r²SCAN run on ScHf5Si4 [Amm2] finished: computed energy gap = 0.00 eV
HSE06 run on BeAl2S4 [I-42m] finished: computed energy gap = 4.00 eV